Computed values

r²SCAN+rVV10 run on one N2 molecule on free-standing graphene with a six-atom hole (one ring), at the transition state for passing through (remark: a lower path may be missing; the gas bonds to the opening on its way, and may stay there; the molecule can also react with the sheet) finished: distance of its centre of mass from the sheet's mid-plane = 1.33 Å, lateral distance of its centre of mass from the defect's centre = 1.02 Å, acute angle between the molecule's axis and the sheet's normal = 90 degrees, Bader charge of the molecule = -0.12 e, shortest distance from the molecule's N to the sheet's C = 2.15 Å, N-N bond length in the molecule = 1.124 Å
r²SCAN+rVV10 run on one H2O molecule on free-standing monolayer h-BN with a four-atom hole (one N and its three neighbours) whose 6 rim atoms each carry one H, at the transition state for passing through finished: distance of its centre of mass from the sheet's mid-plane = 0.02 Å, lateral distance of its centre of mass from the defect's centre = 0.20 Å, acute angle between the line from the molecule's O to the mean of its H and the sheet's normal = 78 degrees, Bader charge of the molecule = -0.04 e, shortest distance from the molecule's H to the sheet's H = 1.78 Å, shortest distance from the molecule's H to the sheet's N = 1.83 Å